First-principles data

a fit to the RPA's screening (on r2SCAN's bands) predicts that LaY₂BiTa₂O₁₂ (P2/c, No. 13) has a range-separation parameter μ of 1.41 Å⁻¹. a fit to the RPA's screening (on r2SCAN's bands) gives Te2SeO7 (Pmn21) a range-separation parameter μ of 1.30 Å⁻¹.